Calculated properties

[HSE06] orthorhombic ordered HgS₀.₂Te₀.₈ in Imm2, No. 44, (010) biaxial strain, ε = +1%: calculated band gap = 0.0 eV
[MS1] Ir6SnGe in P4/nbm (remark: doubtful: it includes the strain energy of another functional's geometry): formation energy = 0.0 eV/atom
[PBEsol] orthorhombic tantalum nickel boride TaNiB in Cmcm, No. 63: density of states within about 0.2 eV of the Fermi level = 0.347 states/eV per atom
[HISS+SOC] tetragonal ordered Ba₂Ir₂GaSi₀.₅Ge₀.₅ in I4mm, No. 107, cell parameters taken from Ca₄Ir₄Ga₂SiGe: calculated band gap = 0.0 eV
[r2SCAN] monoclinic Ti-Mo-Al compound TiMo₃Al₈ in Pm, No. 6: density of states within about 0.4 eV of the Fermi level = 0.508 states/eV per atom
[r2SCAN] orthorhombic nickel platinum sulfide NiPt₃S₄ in Fmmm, No. 69: volume = 18 Å³/atom
[r2SCAN] ordered In₀.₅Ga₀.₅S₀.₅Se₀.₅, free-standing 2D crystal, ε_biax = -0.75% in plane (remark: doubtful): ionization energy = 5.7 eV
[evGW0@r2SCAN] SrSO in Imm2: calculated smallest direct gap = 4.162 eV